DFT results

4H-SiC, defect pair of interstitial C and O in an interstitial position, spin-polarized, total moment 1 μB at charge state -1 and 0 μB at charge state -2
functional: r2SCAN meta-GGA
remark: such barriers missed their lab check, and real ones can be far lower
classical electron capture barrier at charge -1 from the configuration coordinate diagram: 0.26 eV
Marcus activation energy for electron capture by the defect in charge state -1: 0.14 eV
non-radiative hole-capture barrier by Marcus theory, starting from charge state -2: 1.44 eV

HfO2 (Pca21), Mg on Hf's site, net spin 0 μB at charge 0 and 1 μB at charge -1
functional: HISS
remark: one charge is never the lowest (negative U); the carrier changes its orbital on the way; one vibration describes it poorly; such barriers missed their lab check, and real ones can be far lower
classical hole capture barrier at charge -1 from the configuration coordinate diagram: 0.55 eV

c-In2O3, defect pair of H in an interstitial position and interstitial O, spin-polarized, total moment 1 μB at charge state 0 and 0 μB at charge state -1
functional: HSE06 hybrid DFT
remark: one charge is never the lowest (negative U); the host also self-traps holes; from an extrapolated curve; such barriers missed their lab check, and real ones can be far lower
classical hole capture barrier at charge -1 from the configuration coordinate diagram: 0.09 eV

diamond cubic Si, defect pair of Sn on a lattice site and Te on a lattice site, spin-polarized, total moment 1 μB at charge state +1 and 0 μB at charge state 0
functional: r2SCAN meta-GGA
remark: depends on the cell's size; such barriers missed their lab check, and real ones can be far lower
classical electron capture barrier at charge +1 from the configuration coordinate diagram: 0.23 eV
Marcus activation energy for electron capture by the defect in charge state +1: 0.14 eV

wurtzite GaN, defect pair of Li incorporated on the Ga sublattice and F in an interstitial position, spin-polarized, total moment 0 μB at charge state -1 and 1 μB at charge state -2
functional: DD-r²SCAN
remark: a lower electronic state was found; one vibration describes it poorly; such barriers missed their lab check, and real ones can be far lower
classical electron capture barrier at charge -1 from the configuration coordinate diagram: 0.45 eV
classical hole capture barrier at charge -2 from the configuration coordinate diagram: 0.01 eV

rutile TiO2 (P42/mnm), Pd on Ti's site, net spin 1 μB at charge -1 and 2 μB at charge -2
functional: r2SCAN meta-GGA
remark: a lower electronic state was found; depends on the cell's size; the host also self-traps holes; from an extrapolated curve; such barriers missed their lab check, and real ones can be far lower
classical hole capture barrier at charge -2 from the configuration coordinate diagram: 0.09 eV

HfZrO4 (Pc), Mg on Hf's site next to a vacancy of O, on the O site with 2 Hf + 2 Zr neighbours at a mean 2.19 Å, net spin 1 μB at charge -1 and 0 μB at charge -2, in a metastable form at charge -1
functional: r2SCAN meta-GGA
remark: the host also self-traps holes; such barriers missed their lab check, and real ones can be far lower
classical hole capture barrier at charge -2 from the configuration coordinate diagram: 2.29 eV
non-radiative hole-capture barrier by Marcus theory, starting from charge state -2: 2.29 eV

beta-Ga2O3, defect pair of Ca incorporated on the Ga sublattice and H in an interstitial position, 6-fold O-coordinated Ga site, mean distance 2.00 Å, total magnetic moment 1 μB for q = +1 and 0 μB for q = 0
functional: HSE06 hybrid DFT
remark: the host also self-traps holes; from an extrapolated curve; such barriers missed their lab check, and real ones can be far lower
classical hole capture barrier at charge 0 from the configuration coordinate diagram: 0.07 eV
non-radiative hole-capture barrier by Marcus theory, starting from charge state 0: 0.09 eV

wurtzite ZnO, As incorporated on the Zn sublattice, spin-polarized, total moment 1 μB at charge state +2 and 0 μB at charge state +1
functional: HSE06 hybrid DFT
remark: one charge is never the lowest (negative U); one vibration describes it poorly; such barriers missed their lab check, and real ones can be far lower
classical electron capture barrier at charge +2 from the configuration coordinate diagram: 0.00 eV
Marcus activation energy for electron capture by the defect in charge state +2: 0.00 eV
classical hole capture barrier at charge +1 from the configuration coordinate diagram: 0.01 eV
non-radiative hole-capture barrier by Marcus theory, starting from charge state +1: 0.00 eV

monoclinic ZrO2 (P21/c), Ir on Zr's site, net spin 0 μB at charge -1 and 1 μB at charge -2
functional: HSE06 hybrid DFT
remark: a lower electronic state was found; one charge is never the lowest (negative U); one vibration describes it poorly; the host also self-traps holes; from an extrapolated curve; such barriers missed their lab check, and real ones can be far lower
classical hole capture barrier at charge -2 from the configuration coordinate diagram: 1.37 eV
non-radiative hole-capture barrier by Marcus theory, starting from charge state -2: 0.46 eV

quartz (SiO2) (P3221), defect pair of Al incorporated on the Si sublattice and F in an interstitial position, spin-polarized, total moment 1 μB at charge state -1 and 0 μB at charge state -2
functional: r2SCAN meta-GGA
remark: it has rearranged away from the named sites; the pair isn't bound at some charges; such barriers missed their lab check, and real ones can be far lower
classical electron capture barrier at charge -1 from the configuration coordinate diagram: 0.35 eV
Marcus activation energy for electron capture by the defect in charge state -1: 0.82 eV

rock-salt MgO, N incorporated on the O sublattice, spin-polarized, total moment 0 μB at charge state +3 and 1 μB at charge state +2
functional: HISS
remark: it has rearranged away from the named sites; a lower electronic state was found; one charge is never the lowest (negative U); the carrier changes its orbital on the way; one vibration describes it poorly; from an extrapolated curve; such barriers missed their lab check, and real ones can be far lower
classical electron capture barrier at charge +3 from the configuration coordinate diagram: 0.22 eV